Ga DB (As_2O back-bonded) near Al₂O₃/GaAs(001) with Ga termination, 0.8 Å into the GaAs from interface 1, the upper cation-terminated (001) face of GaAs against Al2O3, total charge 0, reaction: Ga• + H2 → Ga-H + H by DFT-r2SCAN (remark: one path at one site in one model; the released atom ends up bonded, not free; the H2 is bound to the site; only H's modes are counted; not checked against measurements) -> zero-point vibrational energy (ZPVE) correction to the forward barrier height, with H -0.141 eV, zero-point energy of the transition state minus that of the reactant state, with deuterium -0.100 eV, ΔZPE‡_rev (H) -0.079 eV, zero-point energy correction to the reverse barrier for deuterium -0.056 eV, zero-point energy correction to the reaction energy, with hydrogen -0.062 eV, zero-point energy correction to the reaction energy, with deuterium -0.044 eV
perovskite SrHfO3 with 1 Mg for Sr in 8 formula units, stress-free, space group Pm, pseudocubic axes a ≤ b ≤ c, single domain at 0 K and fixed strain by r2SCAN+rVV10 with PBEsol's Born charges and ε∞ (remark: this method missed its lab check) -> mean zero-frequency dielectric permittivity ε(0) 25.2, static k-value in the a direction 25.4, static permittivity εb 25.2, static dielectric constant along c 25.1
RuCpEt(CO)2 adsorbed on bare W(110), coverage 0.88 per nm², intact by r2SCAN+rVV10 -> maximum change in C–H bond length upon adsorption 0.092 Å
TiSi [Pnma], interstitial F, under 1 bar of F2, if no compound forms by PBEsol on rescaled r2SCAN geometries (remark: not checked against measurements) -> log₁₀ ceq (dissolved F atoms per host atom, T = 800 °C) -2.8
substrate-free Hf₀.₅Zr₀.₅O₂ film with a thickness of 6 cation layers, cut parallel to the (001) plane of the polar Pca21 crystal, polar axis c, Hf and Zr in alternate planes, 1×2 cell, with 2 × (OH⁻ added on the positive face and H⁺ added on the negative face), doped with 2 Gd for Hf and 1 O vacancy per 53 Å² cell, dopants in the outermost cation layer at the polarization's negative face by r2SCAN+rVV10 (remark: not checked against measurements) -> mean effective coordination number (ECoN) of Gd 5.3, mean Gd–ligand bond length 2.267 Å, mean Gd Bader charge 2.12 e, nearest-neighbor Gd–Gd distance 3.48 Å, minimum distance between Gd and the oxygen vacancy 2.24 Å, mean per-bond change in bond vector at large distances from the dopants 0.01 Å
gas-phase ion-pair formation e⁻ + Rh(EtCp)(cod) → Rh(EtCp)⁻ + cod⁺ + e⁻, cod: 1,5-cyclooctadiene by ωB97M-V//ωB97X-D3(BJ) (remark: not checked against measurements; the double hybrid and the other functionals disagree) -> 0 K thermochemical threshold energy 11.49 eV
oxygen vacancy near the a-Al₂O₃/a-InGaZn₄O₇ interface, 2.1 Å into the amorphous Al2O3 from interface 2, total charge +1, reaction: H in the O vacancy → the vacancy + H on a nearby anion by r2SCAN + transition-state theory with a kT/h prefactor (remark: one path at one site in one model; not checked against measurements) -> log10 of the reverse-reaction rate per second with zero-point vibrational energy correction, 125 °C 1.7, log10 of the reverse-reaction rate per second with zero-point vibrational energy correction, 400 °C 6.5
monoclinic zirconium dioxide [P2₁/c], nearest-neighbor Ge_Zr–Fᵢ pair, most favourable atomic arrangement for each defect charge by DFT-r2SCAN (remark: not checked against measurements) -> lowest principal elastic dipole moment at charge -1 and EF = Ev (positive sign: defect expands the lattice) -9.9 eV, intermediate principal value of the force dipole tensor (elastic dipole, positive for dilation of the crystal) in the -1 charge state, EF at the valence band top -3.3 eV, highest principal component of the elastic dipole tensor, P_max (charge state -1, Fermi level at the valence band maximum, positive for expansion of the host) 7.3 eV
removal of one chlorine atom from an isolated MoCl₂(OH) molecule to leave MoCl(OH) by ωB97M-V//ωB97X-D3(BJ) (remark: not checked against measurements) -> ΔE_diss(0 K) 4.16 eV
hydrogen interstitial defect in amorphous In-Ga-Zn oxide of metal composition In:Ga:Zn = 4:1:1, average of (2 In, 1 Ga, 1 Zn)-coordinated O sites by DFT-r2SCAN (remark: a learned potential made the glass; not checked against measurements) -> ΔE relative to the O-site average, q = +1 0.11 eV
HBr/NiSi(010), clean surface, Pnma setting (b shortest), 0.89 intact molecules per nm² by r2SCAN+rVV10 (remark: the thin slab distorts; the surface is metastable, as it has a lower form; at best metastable, as a reacted form is lower in r2SCAN+rVV10) -> Bader charge on the adsorbate (net, positive for electron loss) 0.03 e, change in work function on adsorption (ΔΦ) -0.48 eV
amorphous Ga2O3, Ga atom (bonded to 5 O; 3.96 Å from the defect) at an O vacancy (charge 0; the missing O was bonded to 3 Ga; nearest metals Ga at 1.4 Å, Ga at 1.5 Å, Ga at 2.3 Å, Ga at 3.2 Å and Ga at 3.6 Å) by LAK on r2SCAN geometries (remark: such values missed their lab check; a learned potential made the glass) -> ⁷¹Ga quadrupolar coupling constant C_Q 26.2 MHz
sinoite (disilicon dinitride oxide), nearest-neighbor v_N–v_Si pair, charge 0, spin 1/2, about C1 symmetry, nucleus: Si with 1 O at 1.63 Å and 3 N at 1.72 to 1.73 Å, 3.71 Å from the atom with the most spin by DFT-HSE06 (remark: the isotropic part lacks core polarization) -> weakest principal silicon-29 hyperfine coupling 0.94 MHz, middle principal silicon-29 HFC value by magnitude 1.54 MHz, largest-magnitude principal component of A(²⁹Si) 1.90 MHz
α-cristobalite SiO₂(101) surface with 4.9 single silanols/nm², etch step (*O)3Si(SH) + HF(g) → (*O)2SiF(SH) + *OH (HF breaking the Si-O back bond), cell area 1.63 nm² by transition-state theory on HSE06-D3(BJ)//r2SCAN+rVV10 with a ωB97M-V cluster correction (remark: r2SCAN+rVV10 missed its lab check on barriers) -> decadic logarithm of the barrier-crossing frequency per vacant site in s⁻¹ from the gas at 1 Torr and 25 °C -12.8, decadic logarithm of the barrier-crossing frequency per vacant site in s⁻¹ from the gas at 1 Torr and 250 °C -6.4, decadic logarithm of the barrier-crossing frequency per vacant site in s⁻¹ from the gas at 1 Torr and 600 °C -3.0, log10 of the rate constant in s⁻¹ for reaction from the adsorbed state at 25 °C -11.1, log10 of the rate constant in s⁻¹ for reaction from the adsorbed state at 250 °C -1.3, log10 of the rate constant in s⁻¹ for reaction from the adsorbed state at 600 °C 4.0
sapphire (aluminum oxide), Y_Al center, μi = μi(pure element) for every species by r2SCAN with HSE06 band edges (remark: not checked against measurements) -> midgap formation energy 1.14 eV, energetically most favorable charge state, Fermi level halfway between VBM and CBM 0.00 e
hexagonal Rh₆SrAs₄ [P6̄m2], crystal structure from r2SCAN by HSE06 + Boltzmann transport with a constant mean free path (remark: the same calculation in r2SCAN missed its lab check; a component's sign depends on the scattering that is assumed) -> low-field Hall coefficient R0 for H ∥ a at T = 295 K -1.27 ×10⁻¹⁰ m³/C, ordinary Hall coefficient R0 in the low-field limit (T = 295 K, H ∥ c, negative for electrons) 1.03 ×10⁻¹⁰ m³/C, ordinary RH at 295 K (low-field limit, directional average, negative if electron-like) -0.506 ×10⁻¹⁰ m³/C
the gas-phase dissociative electron attachment e⁻ + SiOClBr → SiOBr + Cl⁻ by r2SCAN-D4//ωB97X-D3(BJ) (remark: not checked against measurements) -> 0 K thermochemical threshold energy 0.60 eV
SiO2 on the polar faces of GaN, Ga atom (bonded to 3 N at 1.93 to 1.94 Å and 1 O at 1.94 Å; 0.9 Å into the GaN from the interface at the Ga face (0001) of GaN) in a stack by r2SCAN ΔSCF on HSE06 geometries (remark: atoms' shifts narrowly missed their lab check; one small model of the interface) -> ΔBE(Ga 2p) vs. the GaN interior mean 0.29 eV
periodic stack of TiO₂ and SnO₂ (101) layers sharing one rutile lattice, 2/1 cation-layer sequence, stress-free, sp. gr. P21/c, ideal rutile axis convention by DFT (LDA) (remark: the same calculation in PBEsol on the r2SCAN+rVV10 structure missed its lab check; the rutile cell can't hold a distortion that may lower it) -> ε∞,aa 5.82, ε∞ along b 5.88, optical permittivity ε∞ along c 6.81
amorphous 5:1:6 indium-gallium-zinc oxide, In atom (with a share of the trapped electrons; neighbours O at 2.11, 2.13, 2.16 and 2.65 Å; nearest metal In at 2.78 Å; 4.52 Å from the defect) at interstitial H (charge -1; as a hydroxyl; nearest metals Zn at 2.4 Å, In at 2.6 Å, In at 2.8 Å, In at 2.9 Å and In at 3.1 Å) by LAK ΔSCF on r2SCAN geometries (remark: not checked against measurements; a learned potential made the glass; metals trap two of the electrons, and in HSE06 such forms are almost never as stable as charge +1; includes a lasting rearrangement of the glass; without the cell's charged background, about 0.2 eV higher per unit of positive charge) -> In 3d core-level shift (CLS) from the mean In binding energy in the pristine film -0.25 eV
gaseous TeCl(SH), name: chloro(sulfanyl)tellurium by ωB97M-V//ωB97X-D3(BJ) -> energy of the relaxed cation relative to the cation at the neutral geometry -0.20 eV, negative-ion energy change on relaxing from the neutral's geometry -1.37 eV
monoclinic (P21/c) HfO2 with Si on 6.25% of the cation sites, clamped to the polar phase's (111) plane at 0% biaxial strain, in its own lowest orientation, one quasi-random Hf30Si2O64 cell by r2SCAN+rVV10 (remark: the monoclinic phase is strongly distorted) -> crystal density 9.649 g/cm^3, effective infrared-active mode frequency 279 1/cm
amorphous HfO2 with 6.7 OH per nm², reaction OH* + EtOH → OEt* + H2O (EtOH = ethanol), 1.19 nm² cell, gas at 10 Pa by transition-state theory on rev-vdW-DF2//r2SCAN+rVV10 (remark: this method missed its lab check on sticking probabilities; one patch of a glass that a learned potential made) -> log10 of the site-normalized net reaction rate in s⁻¹ at 150 °C, with competing channels neglected 4.2, log10 of the site-normalized net reaction rate in s⁻¹ at 250 °C, with competing channels neglected 4.1, log10 of the site-normalized net reaction rate in s⁻¹ at 350 °C, with competing channels neglected 3.8, log10 of the site-normalized net reaction rate in s⁻¹ at 450 °C, with competing channels neglected 3.4
MgCd [Pmma], r2SCAN structure, axes b < a < c by r2SCAN + Boltzmann transport with a constant relaxation time (remark: this method missed its lab check on Hall coefficients for a constant mean free path) -> low-field Hall coefficient R0 for H ∥ a at T = 295 K 0.496 ×10⁻¹⁰ m³/C, ordinary low-field Hall coefficient RH for B ∥ b at 295 K (negative for electrons) 0.874 ×10⁻¹⁰ m³/C, ordinary Hall coefficient R0 in the low-field limit (T = 295 K, H ∥ c, negative for electrons) 1.96 ×10⁻¹⁰ m³/C, ordinary RH at 295 K (low-field limit, directional average, negative if electron-like) 1.11 ×10⁻¹⁰ m³/C
thermal ALD of Rh on Rh(111) from Rh(MeCp)(chd), then CH3CH2I, then H2, doses: 10 Pa for 2 s then 100 Pa for 10 s then 100 Pa for 10 s, with 5 s purges, chd: 1,3-cyclohexadiene by a mean-field microkinetic model on rev-vdW-DF2 (worse than guessing on published processes) (remark: this model missed its lab check; the model has no sink for the precursor's carbon, so any that stays limits growth; by-products leave only because the model's crowding weakens their binding; self-limited growth) -> net areal density of Rh atoms added per cycle at 400 °C 1.7 atoms/nm²
S segregated to the coincidence interface between Mo(110) and Si-terminated 3C-SiC(111), solute at the most open of the Mo sites, 0.84 nm² of interface per solute, matching 6:5 surface unit cells, rotated 19.5°, SiC at 2.3% and 0.2% strain by DFT-r2SCAN (remark: not checked against measurements; an idealized interface, with no sites tried inside the SiC) -> energy of the segregated solute minus that of the solute on a substitutional site in bulk Mo -1.50 eV
F on O's site in amorphous In-Ga oxide (In:Ga = 1:1), at an O site originally bonded to Ga at 1.84 Å, Ga at 1.86 Å, In at 2.08 Å, Fermi level at the conduction band minimum, against ½F2 and ½O2 by DFT-HSE06 (remark: a learned potential made the glass; not checked against measurements; one site in one model) -> defect formation energy, q = +1 -0.83 eV
the reaction cyclo[C(CH2)CCHCHCH]* → cyclo[C(CH)CCHCHCH]* + H* on Si-terminated PtSi(011) (axes b < a < c) by optB88-vdW//rev-vdW-DF2 (remark: not checked against measurements) -> reaction energy E_rxn, non-interacting separate adsorbates -0.16 eV
AlN(0001), with three F for every four top Al atoms, Cl atom (in AlCl2; bonded to Al) of reacted AlCl3 (split into AlCl2 (on Al and F) and Cl (on Al)), coverage 1.00 per nm² by r2SCAN ΔSCF on r2SCAN+rVV10 geometries (remark: its lab check passed, but had no case like this; the slab has an unscreened polarization field; the slab's own field lowers the top's lines by roughly 0.55 eV against the substrate's; other products may be lower) -> Cl 2p3/2 XPS peak position on a binding-energy scale zeroed at the adsorbate-free surface's vacuum level and calibrated with one measured line 205.58 eV
bcc Mo Σ3(111)[11̄0] STGB (interstitial B at the boundary), 0.17 nm² of GB area per B atom, stretched perpendicular to the GB plane at 0 K, in-plane lattice parameters fixed, bicrystal of 30 sites, 4.5 Å minimum width, GBs 14 Å apart, strain measured from the undoped bicrystal length, tension taken as positive by DFT-PBEsol -> tensile stress at 0% strain -9.7 GPa, tensile stress at 3% strain 3.1 GPa, tensile stress at 6% strain 13.0 GPa, tensile stress at 9% strain 21.8 GPa, tensile stress at 12% strain 28.0 GPa, tensile stress at 15% strain 31.9 GPa
monoclinic IGZO [P2/m], nearest-neighbor Si_Ga–Si_Ga pair, Ga and Zn ordered in rows, charge +2, Ci but nearly C2h symmetry, local vibrational mode: the 5th highest of 8 by DFT-r2SCAN -> proportion of the vibrational mode's kinetic energy carried by an O neighbour 1.66 Å away from the Si of the defect (greatest share of 4 such neighbours) 0.26, kinetic energy distribution (KED) fraction for the 2nd most contributing of 4 O atoms located 1.66 Å from the defect Si 0.25, modal KE fraction on the other defect Si 0.14, fraction of the mode's kinetic energy on one of the two Si atoms of the defect 0.14, KE(O)/KE(mode) for O at 1.66 Å from defect Si (3rd highest ratio of 4 such atoms) 0.06, E_kin(atom)/E_kin(mode) for O at 1.66 Å from the defect Si (rank 4 of 4 such atoms, largest share first) 0.05
a Si dangling bond (backed by two Si and one O) with added H near the interface of Al2O3 on Si(001), 0.6 Å into the Si from interface 2, the lower (001) face of Si against Al2O3 by DFT-r2SCAN (remark: one site in one model; this method missed its lab check) -> bond length Si-H (q = 0) 1.485 Å, harmonic Si-H stretch wavenumber, charge state 0 2181 1/cm, Si-H stretch wavenumber with anharmonic correction, charge 0 2107 1/cm, harmonic Si–D stretching frequency, charge state 0 1569 1/cm, anharmonic Si-D stretch wavenumber at charge state 0 1531 1/cm